{"compound": "Al1 Ga1 Ir12 Ta2", "space_group": "#139", "method": "PET-OMat-S (machine-learned potential)", "elastic stiffness c44 [GPa]": 187.0, "Poisson's ratio (Voigt–Reuss–Hill average)": 0.278, "longitudinal wave speed cL in a polycrystal [km s⁻¹]": 5.024, "shear sound speed (polycrystalline) [km s⁻¹]": 2.788, "θD^el [K]": 376.4}
{"compound": "Co7 Cr1", "space_group": "#187", "method": "MEAM (force field)", "elastic stiffness c44 [GPa]": 66.28, "Poisson's ratio (Voigt–Reuss–Hill average)": 0.333, "longitudinal wave speed cL in a polycrystal [km s⁻¹]": 5.880, "shear sound speed (polycrystalline) [km s⁻¹]": 2.944, "θD^el [K]": 441.2}
{"compound": "Mg4 Sr1 Y3", "space_group": "#123", "method": "PET-OMat-S (machine-learned potential)", "elastic stiffness c44 [GPa]": 31.12, "Poisson's ratio (Voigt–Reuss–Hill average)": 0.282, "longitudinal wave speed cL in a polycrystal [km s⁻¹]": 4.258, "shear sound speed (polycrystalline) [km s⁻¹]": 2.348, "θD^el [K]": 252.7}
{"compound": "C1 N3 Ti2 Zr2", "space_group": "#166", "method": "PET-MAD-S 1.6 (machine-learned potential)", "elastic stiffness c44 [GPa]": 184.2, "Poisson's ratio (Voigt–Reuss–Hill average)": 0.231, "longitudinal wave speed cL in a polycrystal [km s⁻¹]": 8.640, "shear sound speed (polycrystalline) [km s⁻¹]": 5.108, "θD^el [K]": 756.2}
{"compound": "wurtzite HgTe", "space_group": "#186", "experimental value": "HgTe (F-43m): Poisson's ratio 0.35 (290 K, Hill average from single-crystal stiffnesses), longitudinal speed of sound 2.76 km/s (298 K); HgTe (sphalerite, F-43m): Debye temperature 141 K", "method": "r2SCAN meta-GGA", "elastic stiffness c44 [GPa]": 11.00, "Poisson's ratio (Voigt–Reuss–Hill average)": 0.350, "longitudinal wave speed cL in a polycrystal [km s⁻¹]": 2.737, "shear sound speed (polycrystalline) [km s⁻¹]": 1.316, "θD^el [K]": 133.9}
{"compound": "Bi2 Cs3 Rb3", "space_group": "#156", "method": "PET-OMAD-S (machine-learned potential)", "elastic stiffness c44 [GPa]": 4.98, "Poisson's ratio (Voigt–Reuss–Hill average)": 0.233, "longitudinal wave speed cL in a polycrystal [km s⁻¹]": 2.015, "shear sound speed (polycrystalline) [km s⁻¹]": 1.189, "θD^el [K]": 104.7}
{"compound": "BaNbP2", "space_group": "R-3m", "method": "PET-MAD-S 1.6 (machine-learned potential)", "elastic stiffness c44 [GPa]": 73.69, "Poisson's ratio (Voigt–Reuss–Hill average)": 0.236, "longitudinal wave speed cL in a polycrystal [km s⁻¹]": 5.472, "shear sound speed (polycrystalline) [km s⁻¹]": 3.218, "θD^el [K]": 375.7}
{"compound": "Cr7Sn", "space_group": "I4/mmm", "method": "SevenNet-0 (machine-learned potential)", "remark": "doubtful: it relaxed to a cell whose proportions differ from the given one's by over 8%", "elastic stiffness c44 [GPa]": 64.08, "Poisson's ratio (Voigt–Reuss–Hill average)": 0.387, "longitudinal wave speed cL in a polycrystal [km s⁻¹]": 5.597, "shear sound speed (polycrystalline) [km s⁻¹]": 2.400, "θD^el [K]": 343.8}
{"compound": "Bi1 Ca2 La1 O6", "space_group": "#148", "method": "MACE-MPA-0+D3(BJ) (machine-learned potential)", "elastic stiffness c44 [GPa]": 48.70, "Poisson's ratio (Voigt–Reuss–Hill average)": 0.302, "longitudinal wave speed cL in a polycrystal [km s⁻¹]": 5.610, "shear sound speed (polycrystalline) [km s⁻¹]": 2.989, "θD^el [K]": 399.2}
{"compound": "InBi2", "space_group": "P6/mmm", "method": "SevenNet-0 (machine-learned potential)", "elastic stiffness c44 [GPa]": 2.79, "Poisson's ratio (Voigt–Reuss–Hill average)": 0.459}
{"compound": "Ni1 Si2", "space_group": "#225", "method": "r2SCAN meta-GGA", "elastic stiffness c44 [GPa]": 88.29, "Poisson's ratio (Voigt–Reuss–Hill average)": 0.338, "longitudinal wave speed cL in a polycrystal [km s⁻¹]": 7.020, "shear sound speed (polycrystalline) [km s⁻¹]": 3.471, "θD^el [K]": 493.3}
{"compound": "L12 ZrIr3", "space_group": "Pm-3m", "system": "at 2 GPa", "method": "r2SCAN meta-GGA", "elastic stiffness c44 [GPa]": 219.1, "Poisson's ratio (Voigt–Reuss–Hill average)": 0.262, "longitudinal wave speed cL in a polycrystal [km s⁻¹]": 5.391, "shear sound speed (polycrystalline) [km s⁻¹]": 3.060, "θD^el [K]": 407.4}
{"compound": "Cu2 Se6 Te1", "space_group": "#162", "method": "HSE06 hybrid DFT", "elastic stiffness c44 [GPa]": 16.48, "Poisson's ratio (Voigt–Reuss–Hill average)": 0.395, "longitudinal wave speed cL in a polycrystal [km s⁻¹]": 3.884, "shear sound speed (polycrystalline) [km s⁻¹]": 1.619, "θD^el [K]": 199.6}
{"compound": "C1 O2 Ti6", "space_group": "#162", "method": "PET-MAD-S 1.6 (machine-learned potential)", "elastic stiffness c44 [GPa]": 87.62, "Poisson's ratio (Voigt–Reuss–Hill average)": 0.293, "longitudinal wave speed cL in a polycrystal [km s⁻¹]": 7.687, "shear sound speed (polycrystalline) [km s⁻¹]": 4.158, "θD^el [K]": 598.2}
{"compound": "Ge4 Ir1 Ni2", "space_group": "#166", "method": "PET-OMat-S (machine-learned potential)", "elastic stiffness c44 [GPa]": 68.81, "Poisson's ratio (Voigt–Reuss–Hill average)": 0.327, "longitudinal wave speed cL in a polycrystal [km s⁻¹]": 4.658, "shear sound speed (polycrystalline) [km s⁻¹]": 2.359, "θD^el [K]": 315.8}
{"compound": "Os2 Sn1 Zr1", "space_group": "#225", "method": "DFT (PBEsol)", "elastic stiffness c44 [GPa]": 123.6, "Poisson's ratio (Voigt–Reuss–Hill average)": 0.288, "longitudinal wave speed cL in a polycrystal [km s⁻¹]": 5.156, "shear sound speed (polycrystalline) [km s⁻¹]": 2.811, "θD^el [K]": 365.8}
{"compound": "Hg2 S3 Se3 Zn4", "space_group": "#156", "method": "MACE-MPA-0+D3(BJ) (machine-learned potential)", "elastic stiffness c44 [GPa]": 16.33, "Poisson's ratio (Voigt–Reuss–Hill average)": 0.352, "longitudinal wave speed cL in a polycrystal [km s⁻¹]": 3.914, "shear sound speed (polycrystalline) [km s⁻¹]": 1.869, "θD^el [K]": 219.4}
{"compound": "Pb5 S3 Se3 Sn1", "space_group": "#123", "method": "PET-MAD-S 1.6 (machine-learned potential)", "elastic stiffness c44 [GPa]": 14.12, "Poisson's ratio (Voigt–Reuss–Hill average)": 0.293, "longitudinal wave speed cL in a polycrystal [km s⁻¹]": 3.392, "shear sound speed (polycrystalline) [km s⁻¹]": 1.837, "θD^el [K]": 201.3}
{"compound": "Cu1 La1 P1", "space_group": "#194", "method": "PET-OMAD-S (machine-learned potential)", "elastic stiffness c44 [GPa]": 72.88, "Poisson's ratio (Voigt–Reuss–Hill average)": 0.186, "longitudinal wave speed cL in a polycrystal [km s⁻¹]": 5.371, "shear sound speed (polycrystalline) [km s⁻¹]": 3.337, "θD^el [K]": 408.8}
{"compound": "Cr1 Rh6 Y1", "space_group": "#123", "method": "PET-OMat-S (machine-learned potential)", "elastic stiffness c44 [GPa]": 104.2, "Poisson's ratio (Voigt–Reuss–Hill average)": 0.275, "longitudinal wave speed cL in a polycrystal [km s⁻¹]": 5.378, "shear sound speed (polycrystalline) [km s⁻¹]": 2.995, "θD^el [K]": 402.6}
{"compound": "Bi1 H1 K1 Tl1", "space_group": "#156", "method": "vdW-DF2", "elastic stiffness c44 [GPa]": 7.32, "Poisson's ratio (Voigt–Reuss–Hill average)": 0.275, "longitudinal wave speed cL in a polycrystal [km s⁻¹]": 2.077, "shear sound speed (polycrystalline) [km s⁻¹]": 1.158, "θD^el [K]": 118.7}
{"compound": "CePtSi", "space_group": "P63/mmc", "method": "DFT (PBEsol)", "elastic stiffness c44 [GPa]": 44.74, "Poisson's ratio (Voigt–Reuss–Hill average)": 0.343, "longitudinal wave speed cL in a polycrystal [km s⁻¹]": 4.256, "shear sound speed (polycrystalline) [km s⁻¹]": 2.082, "θD^el [K]": 257.1}
{"compound": "Co7 Cu1", "space_group": "#225", "method": "BEEF-vdW", "elastic stiffness c44 [GPa]": 120.9, "largest local spin magnetic moment μ_spin [Bohr magnetons]": 1.717, "Poisson's ratio (Voigt–Reuss–Hill average)": 0.308, "longitudinal wave speed cL in a polycrystal [km s⁻¹]": 5.668, "shear sound speed (polycrystalline) [km s⁻¹]": 2.986, "θD^el [K]": 444.4}
{"compound": "Co3 Sc2 Si1", "space_group": "#194", "method": "PET-OMat-S (machine-learned potential)", "elastic stiffness c44 [GPa]": 48.65, "Poisson's ratio (Voigt–Reuss–Hill average)": 0.304, "longitudinal wave speed cL in a polycrystal [km s⁻¹]": 6.288, "shear sound speed (polycrystalline) [km s⁻¹]": 3.337, "θD^el [K]": 464.9}